DFT results

optB88-vdW//rev-vdW-DF2 gives HCOOH* → COOH* + H* on Ru(0001) with 1.3 chd per nm² (1.59 nm² cell, chd: 1,3-cyclohexadiene) (remark: the same calculation in rev-vdW-DF2 missed its lab check on clean surfaces' barriers; the search may have missed a lower arrangement of the layer; the clean surface's cell may differ in width) a transition-state destabilisation relative to the clean surface, both energies referenced to the gas (positive = less stable) of -0.03 eV.